Computed values

GGA-PBE predicts that substitutional tellurium on the antimony site (site 2 of 4) in ordered In0.25Ga0.75Sb (No. 160) (1 in 16) (remark: doubtful) has a ΔE_sub of -0.07 eV.
GGA-PBE predicts that Te substituting for P in Al2PAs (P3m1) (under +1.2% of biaxial strain in the (0001) plane, 1 in 9) has a ΔE_sub of 1.53 eV.
GGA-PBEsol predicts that substitutional lead on the niobium site in Nb2Ti2CN3 (No. 139) (1 in 8) has a ΔE_sub of 7.62 eV.
GGA-PBE gives substitutional gallium on the aluminum site (next to 7 Al and 5 Ni) in Al5Ni3 (No. 12) (1 in 20) (remark: doubtful: it includes the strain energy of another functional's geometry) a ΔE_sub of 0.32 eV.